{"formula": "hcp iron", "sg": "P6_3/mmc", "xc": "DFT (r2SCAN)", "plasma frequency [eV]": 6.87, "v_F,rms [×10⁵ m/s]": 4.65, "ρλ [×10⁻¹⁶ Ω m²]": 6.38, "ħω_p,min [eV]": 6.86, "largest intraband plasma frequency [eV]": 6.90, "figure of merit ρλ along the optimal transport axis [×10⁻¹⁶ Ω m²]": 5.39, "lab value": "Fe (Im-3m): plasma energy = 4.1 eV"}